Computed values

crystal & symmetry & method & result \\
\hline
PtC$_6$N$_4$H$_{12}$Cl$_2$ & P$\bar{1}$ & r2SCAN+rVV10 & mean Bader basin volume (Pt) 22.2 Å³; mean Bader basin volume (C) 8.6 Å³; mean Bader basin volume (N) 14.3 Å³; mean Bader basin volume (H) 6.2 Å³; mean Bader basin volume (Cl) 30.4 Å³ \\
Eu$_2$ScMoO$_6$ & P2$_1$/c & r2SCAN+U & mean Bader charge (Eu) 1.86 e; mean Bader charge (Sc) 2.07 e; mean Bader charge (Mo) 2.32 e; mean Bader charge (O) -1.35 e \\
C10H4F2 & P21/c & r2SCAN+rVV10 & electrons per atom (filled shells, C 2p) 2.7; band centre from the valence band top (filled shells, C 2p) -4.67 eV; electrons per atom (filled shells, H 1s) 0.7; band centre from the valence band top (filled shells, H 1s) -7.07 eV; electrons per atom (filled shells, F 2p) 5.3; band centre from the valence band top (filled shells, F 2p) -6.05 eV \\
Y$_3$Sc$_3$NiTe$_2$ & P$\bar{6}$2m & r2SCAN & plasma frequency 2.02 eV; rms Fermi velocity 1.86 ×10⁵ m/s; resistivity times mean free path 25.7 ×10⁻¹⁶ Ω m²; lowest plasma frequency 1.44 eV; highest plasma frequency 2.85 eV; resistivity times mean free path along best axis 14.2 ×10⁻¹⁶ Ω m² \\
LaYInAl & P4mm & r2SCAN & resistivity times mean free path along worst axis 26.1 ×10⁻¹⁶ Ω m² \\
Ti$_3$TaRu$_4$ & I4/mmm & r2SCAN & shear modulus 119 GPa; Young's modulus 307 GPa; Poisson ratio 0.29; density 10.3 g/cm³; hydrostatic bulk modulus 242 GPa; universal anisotropy index 0.27 \\
Hf$_2$ZrAs & Cmcm & r2SCAN & states at the Fermi level per eV per atom of its element (Hf 5d) 0.69; states at the Fermi level per eV per atom of its element (Zr 4d) 0.64; states at the Fermi level per eV per atom of its element (As 4s) 0.017; states at the Fermi level per eV per atom of its element (As 4p) 0.047 \\
Pd$_{13}$Zn$_3$ & Amm2 & r2SCAN & mean Bader charge (Pd) -0.13 e; mean Bader charge (Zn) 0.57 e \\
PdZnInGa & I4mm & r2SCAN & mean interband ε2 from 800 to 2500 nm 41 \\
TaMnB & Pmma & r2SCAN & states at the Fermi level 0.30 per eV per atom \\
Fe2NiP & I-4 & r2SCAN & resistivity times mean free path along worst axis 31.0 ×10⁻¹⁶ Ω m²; spin polarisation of current 63 % \\
Zr$_3$Nb$_2$Ir$_3$ & P6$_3$/mcm & r2SCAN & volume 18.4 Å³/atom \\
Sc4Ta2Sn3C3 & C2/c & r2SCAN & field gradient Vzz (Ta) 15.4 ×10²¹ V/m²; field gradient's asymmetry (Ta) 0.29; quadrupole coupling size (Ta) 1177 MHz; highest NQR line (Ta) 250 MHz \\
ZrTiPt & Amm2 & r2SCAN & nearest neighbours (Ti–Ti) 2.56 Å; nearest neighbours (Ti–Pt) 2.60 Å; nearest neighbours (Zr–Pt) 2.93 Å \\
EuTc(PO$_4$)$_2$ & C2/m & r2SCAN & nearest neighbours (P–O) 1.51 Å; nearest neighbours (Tc–O) 1.97 Å; nearest neighbours (Eu–O) 2.50 Å \\
AcAmN$_2$ & R$\bar{3}$m & r2SCAN & magnetic moment 1.50 μB/atom \\